Q: What does r2SCAN+rVV10 give for La4GeP2 (Cmcm, no. 63)?
A: The shear modulus is 28.5 GPa, the Young's modulus is 73.7 GPa, the Poisson ratio is 0.29, the density is 5.47 g/cm³, the hydrostatic bulk modulus is 59.5 GPa and the universal anisotropy index is 0.61.

Q: What does r2SCAN+U give for MnSrB2O5 (Pbca, no. 61)?
A: The nearest neighbours (B–O) is 1.36 Å, the nearest neighbours (Mn–O) is 2.17 Å and the nearest neighbours (Sr–O) is 2.52 Å.

Task: estimate the r²SCAN result for Mo8NbTa3 (Immm, no. 71).
Answer: colour CIELAB (L*) 79, colour CIELAB (a*) 3, colour CIELAB (b*) -3 and colour CIELAB (C*) 4

Q: What does r²SCAN give for Pt3PdEu4 (Pmm2, no. 25)?
A: The states at the Fermi level is 1.21 per eV per atom.

Q: What does r²SCAN give for Ir2Y3Si4 (C2/m, no. 12) (remark: metallic, and in good metals electrons carry most of the heat)?
A: The bulk over shear modulus is 2.30, the longitudinal sound speed is 5.09 km/s, the transverse sound speed is 2.67 km/s, the mean sound speed is 2.99 km/s, the Debye temperature is 330 K and the minimum lattice thermal conductivity is 0.80 W/(m K).

Task: estimate the r²SCAN result for Pd4NiCr (C2/m, no. 12).
Answer: site moments (Ni) 1.08 μB

Q: What does r2SCAN+rVV10 give for BiSc4Te3 (Cmmm)?
A: The states at the Fermi level per eV per atom of its element (Bi 6s) is 0.004, the states at the Fermi level per eV per atom of its element (Bi 6p) is 0.093, the states at the Fermi level per eV per atom of its element (Sc 3d) is 1.12, the states at the Fermi level per eV per atom of its element (Te 5s) is 0.006 and the states at the Fermi level per eV per atom of its element (Te 5p) is 0.059.

Task: estimate the r²SCAN result for AlHfNi2 (P63/mmc, no. 194).
Answer: plasma frequency 4.51 eV, rms Fermi velocity 4.21 ×10⁵ m/s, resistivity times mean free path 11.0 ×10⁻¹⁶ Ω m², lowest plasma frequency 3.62 eV, highest plasma frequency 4.89 eV and resistivity times mean free path along best axis 9.49 ×10⁻¹⁶ Ω m²

Task: estimate the r²SCAN result for Zn3Pt12Fe (P4/mmm, no. 123) (remark: metallic, and in good metals electrons carry most of the heat).
Answer: bulk over shear modulus 2.96, longitudinal sound speed 4.35 km/s, transverse sound speed 2.10 km/s, mean sound speed 2.36 km/s, Debye temperature 286 K and minimum lattice thermal conductivity 0.79 W/(m K)

Task: estimate the r²SCAN result for LaCeVN4 (Cmcm).
Answer: mean Bader basin volume (La) 17.8 Å³, mean Bader basin volume (Ce) 16.6 Å³, mean Bader basin volume (V) 6.8 Å³ and mean Bader basin volume (N) 12.9 Å³

Q: What does r²SCAN give for Pd6YCa5 (Cmmm, no. 65)?
A: The interband ε2 (0.5 eV) is 35, the interband ε2 (0.75 eV) is 54, the interband ε2 (1 eV) is 47, the interband ε2 (1.25 eV) is 37, the interband ε2 (1.5 eV) is 20 and the interband ε2 (2 eV) is 7.7.

Task: estimate the r²SCAN result for ZnBiSr2O5 (Cmc21, no. 36).
Answer: mean Bader basin volume (Sr) 16.2 Å³, mean Bader basin volume (Bi) 15.5 Å³, mean Bader basin volume (Zn) 10.5 Å³ and mean Bader basin volume (O) 14.3 Å³

Task: estimate the r²SCAN result for AlB2-type MnB2.
Answer: nearest neighbours (B–B) 1.73 Å and nearest neighbours (Mn–B) 2.30 Å

Q: What does r²SCAN give for La4As2O3S6 (Iba2)?
A: The distance to the next valence band is 0.04 eV.

Q: What does r2SCAN+rVV10 shifted to the HSE06 gap give for Bi3B5O12 (Pnma, no. 62)?
A: The onset of direct absorption at 1 per μm is 5.06 eV, the theoretical onset above band gap is 0.37 eV, the onset of direct absorption at 10 per μm is 5.73 eV, the direct absorption at 589 nm is 0.00 per μm and the efficiency of an ideal solar cell 0.5 μm thick by direct absorption is 0.0 %.

Q: What does r²SCAN give for BiSbO3 (C2/c)?
A: The formation energy is -1.26 eV per atom.